Simulation summary

Task: estimate the r2SCAN+rVV10 result for C12H10CuN2O6 [#9].
Answer: ΔE_f -0.4 eV atom⁻¹

Task: estimate the DFT-r2SCAN result for ErRhGa intermetallic [#62].
Answer: ΔE_f -1.0 eV atom⁻¹

Task: estimate the DFT-r2SCAN result for LaPd4Te2 [P42/mnm].
Answer: second-order elastic constant C11 139 GPa, second-order elastic constant C12 101 GPa, second-order elastic constant C13 93.7 GPa, second-order elastic constant C33 169 GPa, second-order elastic constant C44 35.5 GPa and second-order elastic constant C66 35.5 GPa

Task: estimate the DFT-r2SCAN result for the cerium platinum aluminum silicide CePt2AlSi [#129].
Answer: unsigned on-site spin magnetic moment (Ce, w/ SOC) 0.83 Bohr magnetons

Q: What does DFT-r2SCAN give for VW4Mo4 intermetallic [#69]?
A: The ε_2^inter(0.5 eV) is 24, the ε_2^inter(0.75 eV) is 22, the ε_2^inter(1 eV) is 28, the ε_2^inter(1.25 eV) is 29, the ε_2^inter(1.5 eV) is 31 and the ε_2^inter(2 eV) is 25.

Task: estimate the r2SCAN+rVV10 result for AgInGeTe4 [I-4].
Answer: in-plane (ab) hole effective mass 0.49 m_e and c-axis hole effective mass 0.55 m_e

Q: What does r2SCAN+rVV10 give for Na2InPuBr6 [R3]?
A: The E(VB) − E(VB−1) in the spin channel of the valence-band maximum is 0.09 eV and the energy separation between the spin-up and spin-down valence-band maxima is 0.44 eV.

Q: What does r2SCAN shifted to the HSE06 gap give for the potassium erbium indium oxide K4Er3InO8 [#166]?
A: The n(E ⊥ c) at 589 nm is 1.87 and the n_c(589 nm) is 1.80.